Computed values

Calculations on AgTiHf (P4/mmm) with MACE-MPA-0 (machine-learned potential) yield a mean atomic volume of 19.0 Å3/atom.
With BEEF-vdW, we obtain for Zr6SiAs2 (P-62m) a mean atomic volume of 20.0 Å3/atom.
Calculations on PbSnPt$_{10}$ (Pmmm) with BEEF-vdW yield a mean atomic volume of 17.0 Å3/atom.
With DFT (PBEsol), we obtain for Al$_{2}$In$_{2}$P$_{3}$Sb (R3m) (-2% equibiaxial strain in (11-20)) a mean atomic volume of 24.2 Å3/atom.
With MACE-MPA-0 (machine-learned potential), we obtain for sulvanite-type NbCu$_{3}$Te$_{4}$ a mean atomic volume of 27.9 Å3/atom.
With DFT-LDA, we obtain for CuZnCa$_{2}$Ba$_{2}$ (Amm2) (remark: doubtful: it relaxed to a cell whose proportions differ from the given one's by over 8%) a mean atomic volume of 30.7 Å3/atom.
Calculations on Ga5RhU (P4/mmm) (uniaxially strained by +2.4% along [100]) with r2SCAN meta-GGA yield a mean atomic volume of 17.9 Å3/atom.
Calculations on Al$_{6}$VTa (Cmmm) (+2% equibiaxial strain in (010)) with DFT (PBEsol) yield a mean atomic volume of 15.6 Å3/atom.